Computed values

lithium tetrahydridoborate (LiBH₄) (space group P4₂/m, no. 84) by r2SCAN → total magnetic moment per atom 0.00 Bohr magnetons per atom